First-principles data

| Crystal | Symmetry | System | Functional | Remark | Surface energy [J/m2] |
|---|---|---|---|---|---|
| Fe6GeB2 | C2/m | (112) surface | DFT (r2SCAN) | - | 2.2 |
| orthorhombic Cu2 Pb1 S1 Se2 | Cmc21 | (110) surface | DFT (r2SCAN) | - | 0.2 |
| rhombohedral Ba1 Nb2 O11 P2 | R-3m | (0001) surface | DFT (r2SCAN) | may be polar | 1.9 |
| cubic Ba3 H8 La1 | Pm-3m | (110) surface | DFT (r2SCAN) | - | 0.6 |
| monoclinic Cu2GeS3 | Cc | (010) surface | r2SCAN+rVV10 | - | 0.6 |
| trigonal Ir1 K1 Se2 | P-3m1 | (10-12) surface | DFT (r2SCAN) | - | 0.6 |
| orthorhombic Fe2 Ir1 | Cmcm | (131) surface | DFT (r2SCAN) | - | 2.5 |
| monoclinic Bi2 Hg4 Rb3 | C2/m | (001) surface | r2SCAN+rVV10 | - | 0.4 |
| NdOsBr | P-3m1 | (0001) surface | r2SCAN+rVV10 | - | 0.1 |
| ScInSe2 | R-3m | (0001) surface | r2SCAN+rVV10 | may be polar | 0.6 |
| BaTeS3 | Pnma | (101) surface | r2SCAN+rVV10 | - | 0.4 |
| cubic ordered Cd0.75Zn0.25Se | P-43m | (110) surface | r2SCAN+rVV10 | - | 0.5 |
| orthorhombic O6 Pb2 Sb1 Sc1 | Imm2 | (100) surface | DFT (r2SCAN) | - | 0.9 |
| monoclinic Ni2 O9 V4 | Cc | (20-3) surface | DFT (r2SCAN) | - | 1.2 |
| orthorhombic Ga1 Lu6 Ni2 | Immm | (100) surface, spin-paired calculation | DFT (r2SCAN) | - | 1.4 |
| tetragonal Co4 Ge7 Ti4 | I4/mmm | (101) surface, spin-paired calculation | DFT (r2SCAN) | - | 1.8 |
| rhombohedral Cu1 Ga2 Li6 | R-3m | (11-23) surface | DFT (r2SCAN) | - | 0.7 |
| chalcopyrite LiInTe2 | I-42d | (101) surface | DFT (r2SCAN) | - | 0.4 |
| orthorhombic Cl2 Li1 O4 Sb3 | Amm2 | (104) surface | DFT (r2SCAN) | - | 0.4 |
| orthorhombic Mg5 Rh6 Sb1 | Immm | (123) surface | DFT (r2SCAN) | - | 1.7 |
| cubic Ca3 La1 Sb3 | P213 | (100) surface | r2SCAN+rVV10 | may be polar | 0.9 |
| tetragonal Cu2 O8 Sr5 | I4/mmm | (112) surface | DFT (r2SCAN) | - | 1.1 |
| triclinic Hf7 O16 Si1 | P1 | (110) surface | DFT (r2SCAN) | - | 1.4 |
| cubic Hf1 Mo1 Nb2 | F-43m | (210) surface | DFT (r2SCAN) | - | 2.3 |